r2SCAN+rVV10 gives a Sn dopant on a Ge site in triclinic ordered GeSe₀.₇₅S₀.₂₅ (space group P-1) (an ordered alloy, on the 2i site with 1 S + 2 Se neighbours at a mean 2.53 Å) a Bader charge of the Sn atom (defect charge 0) of 0.95 e.